Simulation summary

antipolar orthorhombic (Pbca) ZrO2 with Al on 3.12% of the cation sites and Cl on 1.56% of the anion sites, stress-free, one quasi-random Zr31AlO63Cl cell
functional: HSE06 on r2SCAN+rVV10 geometries
remark: not checked against measurements
highest filled level relative to the polar Pca21 phase's (aligned at the anions): 0.17 eV
lowest empty level relative to the polar Pca21 phase's (aligned at the anions): -0.17 eV